Computed values

LDA on r2SCAN+rVV10 geometries gives a freestanding HfO2 membrane with (112) faces and 8 cation layers, derived from the tetragonal P42/nmc polymorph (orientation given for a 3.6 × 3.6 × 5.2 Å bulk cell, 2×1 slab cell, adsorbate-free) (remark: not checked against measurements) an energy of the crystal that it was cut from relative to the bulk monoclinic (P21/c) phase of 114.6 meV per cation.
HSE06 on r2SCAN+rVV10 geometries gives a freestanding Hf0.5Zr0.5O2 membrane with (110) faces and 6 cation layers, derived from the tetragonal P42/nmc polymorph (orientation given in the axes of a 3.6 × 3.6 × 5.2 Å cell, Hf planes alternating with Zr planes, 1 HF per surface, in-plane cell area 26 Å²) (remark: not checked against measurements) an energy of the crystal that it was cut from relative to the bulk monoclinic (P21/c) phase of 124.8 meV per cation.
r2SCAN+rVV10 predicts that a free-standing (100) slab of polar orthorhombic (Pca21) ZrO2 with 5 cation layers (polar axis: c, adsorbates: none) (remark: not checked against measurements) has an energy of the crystal that it was cut from relative to the bulk monoclinic (P21/c) phase of 34.8 meV per cation.